Computed values

compound & symmetry & case & functional & total magnetic moment per atom [μB/atom] \\
\hline
FePtNi & P3m1 & +3% biaxial strain in the (0001) plane & optB86b-vdW & 1.26 \\
Fe2Mn3Ni3 & P-4m2 & on the lattice of Fe2Pt3Ni3 & SCAN & 2.39 \\